## near-interfacial Mg-on-In defect (H added) in Al<sub>2</sub>O<sub>3</sub> (amorphous) on In<sub>2</sub>O<sub>3</sub>(001) (bixbyite), 3.8 Å away from interface 1, within the bixbyite In<sub>2</sub>O<sub>3</sub>
HSE06 results
remark: one site in one model; shallow levels aren't counted; the passivant doesn't stay bonded at the defect
ground-state defect charge q for ε<sub>F</sub> at the valence-band maximum of In<sub>2</sub>O<sub>3</sub> (bixbyite): 2 e
q<sub>stable</sub> (E<sub>F</sub> = E<sub>CBM</sub> of bixbyite In<sub>2</sub>O<sub>3</sub>): 0.00 e

## beta-Si<sub>3</sub>N<sub>4</sub> (P6<sub>3</sub>/m), Sb incorporated on the N sublattice (SbN), charge +1, spin 1/2, on the N site with 3 Si at a mean 1.74 Å, about Cs symmetry, nucleus: N with 3 Si at 1.75 to 1.76 Å, 2.69 Å from the atom with the most spin, mean of 2 alike
HSE06 results
remark: this charge is never the stable one
¹⁴N isotropic hyperfine coupling constant: 24.5 MHz
b(¹⁴N) in A∥ = a + 2b: 6.43 MHz
¹⁴N nuclear quadrupole coupling constant: -2.07 MHz
asymmetry parameter η: 0.53
Voronoi spin population of the atom: 0.123 electrons
site-projected net spin of s character (PAW sphere): 0.009 electrons